Simulation summary

At the PBEsol at r2SCAN's lattice level, a tin–nitrogen defect pair (Sn_Si–N_Si) in diamond cubic silicon (space group Fd-3m, cubic) (charge -1, Cs but nearly C3v symmetry, local vibrational mode: the 2nd highest of 2) shows a harmonic mode frequency ω (64-site supercell, Brillouin zone sampled at one point) of 620 cm-1. According to r2SCAN+rVV10, the band of the Hf-O stretch of O bonded to C and Hf (2 modes per cell) at the reacting site after the step O-H* + Hf(OMe)4 → O-Hf(OMe)3* + MeOH on α-cristobalite SiO2(101) with a single-silanol density of 4.9 nm⁻² (1.6 nm² cell) (remark: such values missed their lab check in r2SCAN+rVV10; the product may have lower forms; less sure, as it couples to atoms that were held) has an intensity-weighted band center in the harmonic approximation of 489 cm-1 and a harmonic frequency with H replaced by D of 469 cm-1.